Calculated properties

Crystal & Symmetry & Case & Theory & Remark & Magnetic moment [μB per atom] \\
\hline
H$_4$NiO$_2$Cl$_2$ & C2/m & - & rSCAN & - & 0.22 \\
Cu$_5$Mn & P2/m & under uniaxial strain of +1.5% in the [001] direction & GGA-PBE & - & 0.60 \\
WNbIr2Co4 & Amm2 & - & GGA-PBEsol & doubtful & 0.07 \\
NiCs$_2$Sb$_2$ & Cmcm & - & GGA-PBE & - & 0.00 \\